Formula, Symmetry, Case, Functional, Remark, Electron effective mass [m_e]
HfTiO4, Pmn21, at 5 GPa, r²SCAN, doubtful, 1.57